Calculated properties

gas-phase formation of TiH$_4$ and BH$_2$I from TiH$_3$I and BH$_3$ via ligand exchange by ωB97X-D3(BJ) => internuclear separation of the reacting Ti–I bond in the first reactant 2.51 angstrom, first-reactant Mayer bond order for the Ti–I bond that undergoes reaction 1.20, q$_{Hirshfeld}$(Ti) in the first reactant 0.46 e, length of the reacting B–H bond in the second reactant 1.20 angstrom, Mayer's bond order for the reacting boron-hydrogen bond in the second-listed reactant 0.98, Hirshfeld atomic charge q(B) in the second reactant 0.18 e